Calculated properties

Q: What does rev-vdW-DF2//r2SCAN+rVV10 give for a neutral Bi atom on Si's site in clean Si(001)-(2×1) under −1.5% biaxial strain (2.29 nm² cell) (remark: r2SCAN+rVV10 missed its lab check; may include the trapping of the dopant's carrier; the reference's carrier lies at the surface, so it depends on that one's depth)?
A: The segregation energy from the ninth atomic layer to the sixth atomic layer (negative if favourable) is -0.13 eV.

Task: estimate the r2SCAN on r2SCAN+rVV10 geometries result for a C atom (in CH3; bonded to 3 H, and to C of the surface) of reacted GaMe3 (split into C2H6Ga (on O) and C2H6 (with CH3 from the slab, with no bond to the surface)) on low-cristobalite SiO2(101) covered with OCH3 at an areal density of 4.9 nm⁻² (coverage 0.61 per nm²) (remark: other products may be lower).
Answer: Bader charge of C (ground state) 0.00 e, Bader charge of C (with the core hole, counting its charge) -1.09 e and adsorbate's gain of Bader electrons with the core hole (which overstates the charge transfer) 0.62